Crystal  Symmetry  Case  expt.  Theory  Remark  Result
Zr₄AlB₇  No. 187  -  -  PET-OMAD-S (machine-learned potential)  -  shear modulus (Hill average) 170.6 GPa; Young's modulus (Hill average) 398.4 GPa; highest zone-centre vibration of the computed cell 782.2 cm⁻¹; Poisson's ratio (Hill average) 0.168; longitudinal speed of sound in a polycrystal 8.523 km/s; transverse speed of sound in a polycrystal 5.386 km/s
Li₂CaPbBr₆  No. 146  -  -  SCAN  doubtful: it includes the strain energy of another functional's geometry  formation energy -1.78 eV per atom
Cd₃SnSeTe₃  No. 160  constrained to the Cd₃ZnSeTe₃ lattice  -  v2-sregTM  -  theoretical smallest direct gap 1.013 eV
Ta₂Mo₄CrWN₄  No. 107  -  -  PBEsol  doubtful: the cell and its end members may not have kept one structure  energy of mixing from TaMo2CrN2 and TaMo2WN2 in the P4mm structure -18.51 meV/atom
WNi2  Immm  -  -  r²SCAN  -  density of states within about 0.2 eV of the Fermi level 0.567 states/eV per atom; mean Fermi velocity 4.356 10⁵ m/s; shear modulus (Hill average) 110.0 GPa; Young's modulus (Hill average) 291.1 GPa; Poisson's ratio (Hill average) 0.323; longitudinal speed of sound in a polycrystal 5.536 km/s
In₃PAsBi  No. 44  -  -  PET-MAD-S 1.6 (machine-learned potential)  without LO-TO splitting  highest zone-center phonon 285 cm⁻¹
Ag₂CdSe₄  No. 88  -  -  r²SCAN  -  density of states within about 0.4 eV of the Fermi level 0.333 states/eV per atom
HfZr3Hg2  P4mm  -  -  PBEsol  -  elastic constant C33 122.7 GPa; elastic constant C44 83.95 GPa; Poisson's ratio (Hill average) 0.392; longitudinal speed of sound in a polycrystal 3.629 km/s; transverse speed of sound in a polycrystal 1.530 km/s; elastic Debye temperature 185.2 K
CdP2O6  P-31m  -  -  HSE06  -  theoretical smallest direct gap 6.712 eV
AlZn₃  No. 166  -  -  rMS-RPBEl  -  density of states within about 0.2 eV of the Fermi level 0.288 states/eV per atom; mean Fermi velocity 13.78 10⁵ m/s
MgZnTiSnO₆  No. 146  -  -  rigid-ion Morse (force field)  -  bulk modulus 153 GPa
Cs₂Te  No. 225  -  Cs2Te (Pnma): formation enthalpy = -361.42 kJ/mol (solution calorimetry)  HSE06  -  formation energy -1.15 eV per atom
Zr₄RhCu  No. 65  -  -  HISS  -  volume 19.3 Å³ per atom
La₂AgAl₇  No. 115  -  -  r²SCAN  -  density of states within about 0.2 eV of the Fermi level 0.281 states/eV per atom
TaSn₃S₅Se₃  No. 6  constrained to the VSn₃S₅Se₃ lattice  -  BEEF-vdW  doubtful: it relaxed to a cell whose proportions differ from the given one's by over 8%  density of states within about 0.4 eV of the Fermi level 0.185 states/eV per atom
ZrV₂S₃Se₃  No. 156  -  -  HSE06+D3(BJ)  -  volume 19.2 Å³ per atom